Computed values

At the SevenNet-l3i5+D3(BJ) (machine-learned potential) level, lithium metaphosphate in R3m shows an elastic constant C11 of 49.32 GPa, an elastic constant C12 of 24.37 GPa, an elastic constant C13 of -10.21 GPa, an elastic constant C33 of 22.36 GPa and an elastic constant C44 of -4.54 GPa. According to PET-OMat-S (machine-learned potential), Ni5Zn4Sn in P4/mmm has an elastic constant C11 of 143.1 GPa, an elastic constant C12 of 148.2 GPa, an elastic constant C13 of 119.9 GPa, an elastic constant C33 of 182.3 GPa and an elastic constant C44 of 63.34 GPa. According to PBE, NbMg in Pm-3m (remark: doubtful: the cell is unstable against strain in DFT) has an elastic constant C11 of 40.54 GPa, an elastic constant C12 of 124.9 GPa and an elastic constant C44 of 65.85 GPa. According to PET-OMAD-S (machine-learned potential), PbSi2CGe2 in P3m1 has an elastic constant C11 of 114.3 GPa, an elastic constant C12 of 53.47 GPa, an elastic constant C13 of 34.53 GPa, an elastic constant C33 of 103.5 GPa and an elastic constant C44 of 0.14 GPa. At the SevenNet-0 (machine-learned potential) level, Zn3BN3 in P4/mmm shows an elastic constant C11 of 283.6 GPa, an elastic constant C12 of 78.15 GPa, an elastic constant C13 of 81.48 GPa, an elastic constant C33 of 274.1 GPa and an elastic constant C44 of 51.67 GPa. According to PET-OMAD-S (machine-learned potential), PbSi5Ge6 in P-4m2 has an elastic constant C11 of 120.6 GPa, an elastic constant C12 of 31.67 GPa, an elastic constant C13 of 51.46 GPa, an elastic constant C33 of 99.39 GPa and an elastic constant C44 of -17.56 GPa. At the MACE-MPA-0 (machine-learned potential) level, Cd7Sn in P4/mmm shows an elastic constant C11 of 53.22 GPa, an elastic constant C12 of 32.63 GPa, an elastic constant C13 of 32.50 GPa, an elastic constant C33 of 52.13 GPa and an elastic constant C44 of -2.49 GPa. According to SevenNet-l3i5 (machine-learned potential), MnCoNi2 in F-43m has an elastic constant C11 of 177.9 GPa, an elastic constant C12 of 189.2 GPa and an elastic constant C44 of 144.8 GPa. At the PBE level, body-centered cubic ruthenium metal (remark: doubtful: the cell is unstable against strain in DFT) shows an elastic constant C11 of 49.14 GPa, an elastic constant C12 of 399.6 GPa and an elastic constant C44 of 172.8 GPa. According to PET-OMat-S (machine-learned potential), MnFeCoIn in F-43m has an elastic constant C11 of 79.66 GPa, an elastic constant C12 of 81.80 GPa and an elastic constant C44 of 66.89 GPa. According to PET-OMat-S (machine-learned potential), AgCu4NiSn2 in R3m has an elastic constant C11 of 153.9 GPa, an elastic constant C12 of 102.8 GPa, an elastic constant C13 of 78.43 GPa, an elastic constant C33 of 161.8 GPa and an elastic constant C44 of 10.02 GPa. According to MACE-MPA-0 (machine-learned potential), La2MoSbTe2 in P-4m2 has an elastic constant C11 of 68.68 GPa, an elastic constant C12 of 47.49 GPa, an elastic constant C13 of 31.65 GPa, an elastic constant C33 of 67.87 GPa and an elastic constant C44 of -5.69 GPa. According to SevenNet-0 (machine-learned potential), Heusler TiCo2Mn has an elastic constant C11 of 162.8 GPa, an elastic constant C12 of 127.1 GPa and an elastic constant C44 of -29.25 GPa. According to PBE, LaScO3 in P3m1 (remark: doubtful: the cell is unstable against strain in DFT) has an elastic constant C11 of 181.8 GPa, an elastic constant C12 of 135.1 GPa, an elastic constant C13 of 63.71 GPa, an elastic constant C33 of 110.5 GPa and an elastic constant C44 of 54.20 GPa. At the r2SCAN level, lanthanum disilicide in P4_332 (remark: doubtful: the cell is unstable against strain in DFT) shows an elastic constant C11 of -57.42 GPa, an elastic constant C12 of 152.0 GPa and an elastic constant C44 of 21.08 GPa. At the PET-OMat-S (machine-learned potential) level, ZnTaN2 in P-6m2 shows an elastic constant C11 of 452.9 GPa, an elastic constant C12 of 142.5 GPa, an elastic constant C13 of 47.68 GPa, an elastic constant C33 of 542.0 GPa and an elastic constant C44 of -80.70 GPa. At the PET-OMat-S (machine-learned potential) level, AuLi in Pm-3m (on the lattice of AuMg) shows an elastic constant C11 of 13.87 GPa, an elastic constant C12 of 23.86 GPa and an elastic constant C44 of 20.55 GPa. At the PET-MAD-S 1.6 (machine-learned potential) level, KZn2Ga in F-43m (remark: doubtful: the cell is unstable against strain in DFT) shows an elastic constant C11 of 35.20 GPa, an elastic constant C12 of 24.32 GPa and an elastic constant C44 of -61.95 GPa. According to MACE-MPA-0 (machine-learned potential), TlInBi2 in P4/mmm has an elastic constant C11 of 24.49 GPa, an elastic constant C12 of 32.39 GPa, an elastic constant C13 of 22.78 GPa, an elastic constant C33 of 38.66 GPa and an elastic constant C44 of 4.79 GPa. At the PBEsol level, CuCoNi2 in F-43m (remark: doubtful: the cell is unstable against strain in DFT) shows an elastic constant C11 of 191.0 GPa, an elastic constant C12 of 217.2 GPa and an elastic constant C44 of 154.2 GPa. At the SevenNet-l3i5 (machine-learned potential) level, La6ZnAlC2 in P4/mmm shows an elastic constant C11 of 101.3 GPa, an elastic constant C12 of 41.38 GPa, an elastic constant C13 of 42.19 GPa, an elastic constant C33 of 96.41 GPa and an elastic constant C44 of -0.99 GPa. At the SevenNet-0 (machine-learned potential) level, Cu2Mg2CO in R3m shows an elastic constant C11 of 108.6 GPa, an elastic constant C12 of 78.53 GPa, an elastic constant C13 of 61.05 GPa, an elastic constant C33 of 91.82 GPa and an elastic constant C44 of 23.07 GPa. According to PET-MAD-S 1.6 (machine-learned potential), Si5C4Ge in R3m has an elastic constant C11 of 318.5 GPa, an elastic constant C12 of 86.63 GPa, an elastic constant C13 of 1.28 GPa, an elastic constant C33 of 102.4 GPa and an elastic constant C44 of -27.74 GPa. At the SevenNet-0 (machine-learned potential) level, K2LiFeF6 in P-3m1 shows an elastic constant C11 of 44.36 GPa, an elastic constant C12 of 16.90 GPa, an elastic constant C13 of 8.88 GPa, an elastic constant C33 of 74.71 GPa and an elastic constant C44 of -2.27 GPa. According to PET-OMAD-S (machine-learned potential), cubic Ag2O in Pn-3m has an elastic constant C11 of 79.59 GPa, an elastic constant C12 of 86.69 GPa and an elastic constant C44 of -2.71 GPa. According to PET-OMat-S (machine-learned potential), CdPbSe2 in P3m1 has an elastic constant C11 of 43.14 GPa, an elastic constant C12 of 24.85 GPa, an elastic constant C13 of 27.11 GPa, an elastic constant C33 of 49.65 GPa and an elastic constant C44 of -3.83 GPa. At the PET-OMAD-S (machine-learned potential) level, β-tin(IV) nitride shows an elastic constant C11 of 151.1 GPa, an elastic constant C12 of 108.9 GPa, an elastic constant C13 of 68.72 GPa, an elastic constant C33 of 238.0 GPa and an elastic constant C44 of -15.67 GPa.